First-principles data

| formula | system | method | remark | core-level C 1s binding energy (from the vacuum level of the adsorbate-free surface, calibrated to one measured line) [eV] |
|---|---|---|---|---|
| surface-hydroxylated m-HfO2(001) (7.6 OH_br/nm²) | C atom (in C11H24N3Zr; bonded to 3 H, N and Zr) of reacted ZrCp(NMe2)3 (turned into C11H24N3Zr (with H from the slab, on Hf and O)), 0.95 nm⁻² coverage | PBEsol ΔSCF on r2SCAN+rVV10 geometries | its lab check passed, but had no case like this; other products may be lower | 290.12 |
| (101) surface of α-cristobalite SiO2 with a single-silanol density of 4.9 nm⁻² | C atom (in C9H24N3O3Zr; bonded to H, N, C and O) of the adsorbed product of the step O-Zr(NEtMe)3* + O3 → O-Zr(NEtMe)2(NMeCHMe-OOOH)* (earlier: Zr(NEtMe)4 binds at O-H and loses NEtMe as HNEtMe), 0.61 nm⁻² coverage | PBEsol ΔSCF on r2SCAN+rVV10 geometries | its lab check passed, but had no case like this; the product may have lower forms | 291.92 |